Na6OPo2 [P-3m1] by PET-MAD-S 1.6 (machine-learned potential) → lowest zone-center optical phonon frequency (negative if imaginary) 51.05 1/cm
SnGe [F-43m], P = 1.5 GPa by GFN1-xTB (tight binding) → volume per atom 27.7 Å³/atom